{"formula": "Mo1 Na1 O6 Ta1", "sg": "R3, no. 146", "xc": "HSE", "computed minimum direct band gap [eV]": 3.39, "computed E_g (with SOC) [eV]": 3.33}